| Compound | Space group | Case | Functional | Remark | Result | experiment |
|---|---|---|---|---|---|---|
| In₂AlN₃ | Pm, #6 | - | DFT (r2SCAN) | - | frequency of the highest optical mode at Γ in the computed cell 695.2 cm-1 | - |
| ordered HgS₀.₇₅Te₀.₂₅ | Pmn2₁, #31 | - | DFT (LDA) | - | calculated band gap Eg 0.00 eV | - |
| ZrTe | P4/nmm, #129 | +2.4% (001) biaxial strain | r2SCAN+D3(BJ) | - | strain energy 17.32 meV atom⁻¹; average in-plane stress (tensile positive) 4.433 GPa | - |
| KAuS | Pnma, #62 | - | SCAN+rVV10 | - | calculated min. direct gap 2.358 eV | - |
| Sn2Ge5C | Cmm2 | +0.8% biaxial strain in the (100) plane | hybrid DFT (HSE06) | - | cell volume per atom 22.6 Å³/atom | - |
| In3BP3As | Amm2 | - | PET-MAD-S 1.6 (machine-learned potential) | - | Debye temperature from elastic constants 324.7 K | - |
| Hg₃As₂Br₂ | P1̄, #2 | - | DFT (LDA) | - | effective mass of electrons 0.17 m0 | - |
| La₂GdPb₉ | P3̄m1, #164 | - | SevenNet-l3i5 (machine-learned potential) | - | B0 46 GPa | - |
| ZrTa₃Nb₄ | P4/mmm, #123 | - | DFT-PBEsol | without LO-TO splitting | highest-frequency Γ mode without LO–TO splitting 198 cm-1 | - |
| Ba₃MoO₆ | C2/m, #12 | -1% (010) biaxial strain | DFT (r2SCAN) | - | calculated min. direct gap 2.782 eV | - |
| ZnAl₂Te₄ | P4̄2m, #111 | - | DFT (LDA) | - | cell volume per atom 28.7 Å³/atom | - |
| ScIr₃ | Pm3̄m, #221 | at the lattice parameters of TiIr₃ | DFT-PBEsol | without LO-TO splitting | highest-frequency Γ mode without LO–TO splitting 294 cm-1 | - |
| MgSe | P4₂/mnm, #136 | - | HSE12s | - | calculated band gap Eg 3.67 eV | MgSe (zinc blende, F-43m): band gap 4.05 eV (300 K) |
| InZrCu4 | F-43m | - | WC | - | cell volume per atom 14.4 Å³/atom | - |
| Hf₂NbV₅S₁₂ | P1, #1 | - | DFT-PBEsol | doubtful | hole eff. mass (directional harmonic avg.) 1.134 m0 | - |
| LaIr2B2N | I4/mmm | +0.8% uniaxial strain along [001] | SevenNet-0 (machine-learned potential) | - | cell volume per atom 13.2 Å³/atom | - |